At the r2SCAN level, Cd4 S1 Te3 in R3m shows a stiffness matrix element C33 of 73.40 GPa, a stiffness matrix element C44 of 12.34 GPa, a Poisson's ratio (Voigt–Reuss–Hill average) of 0.351, a speed of sound (longitudinal, polycrystalline) of 3.391 km s⁻¹, an isotropic aggregate V_S of 1.626 km s⁻¹ and a Debye temperature derived from elastic moduli of 170.3 K. According to PET-OMat-S (machine-learned potential), Fe2 Ga5 In1 Ti8 in I4/mmm (remark: doubtful: the cell is unstable against strain in DFT) has a stiffness matrix element C44 of 53.99 GPa, a Poisson's ratio (Voigt–Reuss–Hill average) of 0.334, a speed of sound (longitudinal, polycrystalline) of 5.283 km s⁻¹, an isotropic aggregate V_S of 2.640 km s⁻¹ and a Debye temperature derived from elastic moduli of 352.9 K. According to PBEsol, Ca1 S3 Sn2 in P-3m1 has a lowest optical phonon frequency at Γ (imaginary shown as negative) of 58.10 cm⁻¹. At the r2SCAN level, Mg1 Se2 Te3 Zn4 in R3m (+2% uniaxial deformation along [11-20]) shows a mean lateral strain ε_lat of -0.571 %. According to HSE06, Ag2 Mg1 Se4 Sn1 in I-42m (-1.5% equibiaxial strain in (110)) has a (110) out-of-plane strain of 1.469 %. According to r2SCAN, Pt2Zn4GaSi in P-6 has an electronic density of states near the Fermi level (within about 0.4 eV) of 0.145 states/eV per atom and an energy relative to the P-6m2 ordering of -17.44 meV atom⁻¹. According to vdW-DF2, ZnN6 in C2 has a harmonic mean of the directional hole effective masses of 1.728 m_0 and a median optical excitation energy of 5.652 eV. According to PBEsol, Ba3ZrTiRuO9 in Amm2 (on the lattice of Sr3ZrTiRuO9) has an electronic density of states near the Fermi level (within about 0.4 eV) of 0.270 states/eV per atom.